Computed values

## Nb4C3Si MAX phase
PBEsol results
formation energy per atom: -0.66 eV per atom

## hafnium carbide (HfC) (space group P6_3/mmc, #194)
rSCAN results
remark: doubtful
mean Fermi velocity ⟨v_F⟩: 4.956 10⁵ m/s

## lead zirconium oxide (PbZrO3) (space group Cmcm, #63)
PBEsol results
remark: doubtful
reciprocal of the direction-averaged inverse hole effective mass: 0.717 mₑ

## Bi5SbSeTe8, sheet, +1% biaxial strain in its plane
PET-MAD-S 1.6 (machine-learned potential) results
E_strained − E_unstrained: 1.265 meV/atom
average in-plane stress σ_2D (+ tensile, − compressive): 0.612 N/m